Calculated properties

Calculations on Mg6Zn7 (R-3m) with DFT (r2SCAN) yield a formation energy of -0.1 eV/atom.
Calculations on L12 AgCu3 (#221) with DFT (r2SCAN) yield a formation energy of 0.1 eV/atom.